DFT results

| Crystal | Space group | System | Theory | Remark | E$_{form}$ [eV per atom] |
|---|---|---|---|---|---|
| ZnCdTaN3 | C2/m, #12 | - | DFT (PBEsol) | - | -0.28 |
| Rh$_5$Co | P$\bar{3}$m1 | - | r2SCAN meta-GGA | - | 0.02 |
| AgC2S2O6F6 | P-1 | - | r2SCAN+D3(BJ) | - | -1.38 |
| BeZn3Te4 | P-43m | - | HSE06 hybrid DFT | - | -0.57 |
| Ag2HgSiS4 | I-42m | - | r2SCAN meta-GGA | - | -0.42 |
| CsNa$_2$H$_3$ | Immm | - | r2SCAN meta-GGA | - | -0.27 |
| Rh$_6$CuNiAl$_4$ | I4/mmm | - | SevenNet-0 (machine-learned potential) | - | -0.71 |
| K$_4$Mg$_4$As$_2$BiSb | I4mm | - | PET-OMat-S (machine-learned potential) | - | -0.58 |
| Ca$_3$Ni$_2$Ga$_4$ | C2/m | - | PET-OMat-S (machine-learned potential) | - | -0.45 |
| Ce3SnS8 | Pm-3m | - | DFT (PBEsol) | - | -1.31 |
| Ca$_4$S$_3$ | R$\bar{3}$m | - | SevenNet-0 (machine-learned potential) | - | -1.77 |
| Ta$_5$WSn$_2$ | P$\bar{4}$m2 | - | RPA@r2SCAN | - | -0.08 |
| Zn2NBr | Pna21 | - | SOGGA | doubtful: it includes the strain energy of another functional's geometry | -0.43 |
| Cd$_2$HgS$_3$ | Cmc2$_1$ | - | PET-OMat-S (machine-learned potential) | - | -0.47 |
| CsO$_3$ (caesium ozonide) | P2$_1$/c | - | r2SCAN meta-GGA | doubtful: it includes the strain energy of another functional's geometry | -0.61 |
| vacancy-ordered double perovskite rubidium hexachlorozirconate | - | - | HSE06 hybrid DFT | - | -2.13 |
| CuBO2 | I-42d | - | r2SCAN meta-GGA | - | -1.60 |
| GaAl2PSb2 | Imm2 | - | DFT (PBEsol) | - | -0.20 |
| IrIBr$_2$ | C2 | - | HSE06 hybrid DFT | doubtful: it includes the strain energy of another functional's geometry | -0.48 |
| AuCu$_4$MgZn$_3$ | Fmm2 | - | HSE06 hybrid DFT | - | -0.13 |
| Cr$_3$C | Pnma | - | r2SCAN+rVV10 | - | 0.07 |
| YMnSiN | P4/nmm | - | DFT (PBEsol) | - | -1.07 |
| LuScS$_2$Br$_2$ | Pmm2 | 2D sheet, layer number N = 1 | MS-B86bl | doubtful: it includes the strain energy of another functional's geometry | -1.93 |
| MgGaAlSe$_2$Te$_2$ | P1 | - | HSE06 hybrid DFT | - | -0.84 |